Crystal  Case  Functional  Remark  d_min(H_ads-Ti_surf) [Å]  Largest Si-H bond length change upon adsorption [Å]  Largest C-H bond length change upon adsorption [Å]  Largest Si-N bond length change upon adsorption [Å]
SiH(NMe2)3 adsorbed on bare C54-TiSi2(001)  coverage 0.64 per nm², intact  r2SCAN+rVV10  the thin slab distorts; the surface is metastable, as it has a lower form  2.02  0.034  0.018  -0.013